DFT results

r²SCAN predicts that N on C's site near the interface of SiO2 on 4H-SiC(11-20) (2.4 Å into the 4H-SiC from interface 1) (remark: one site in one model; the same calculation in HSE06 missed its lab check) has a Fermi level above the 4H-SiC VBM at which charge states +1 and 0 have equal formation energy of 1.05 eV and a Fermi level above the 4H-SiC VBM at which charge states 0 and -1 have equal formation energy of 1.61 eV.